Computed values

CsNaMgO2 (cesium sodium magnesium oxide) [C2/c]; PBEsol; Hill-averaged shear modulus G_H: 21.39 GPa; E_Hill: 56.48 GPa; Γ-point frequency of the computational cell's topmost phonon branch: 536.8 cm-1; ν (Hill average): 0.320; polycrystalline P-wave velocity: 4.369 km/s; transverse sound velocity v_t of the polycrystalline aggregate: 2.247 km/s